Computed values

compound	space group	theory	elastic stiffness coefficient c<sub>44</sub> [GPa]	ν (Hill average)	longitudinal wave velocity of the polycrystalline aggregate [km s⁻¹]	speed of sound (shear waves, polycrystal) [km s⁻¹]	Debye temperature derived from elastic moduli [K]
Nb<sub>4</sub>Al<sub>2</sub>CN	P-31m	PET-OMat-S (machine-learned potential)	124.8	0.264	6.728	3.810	515.3
CoPt<sub>2</sub>Pd<sub>5</sub>	I4/mmm	EAM (force field)	89.86	0.374	4.763	2.139	295.8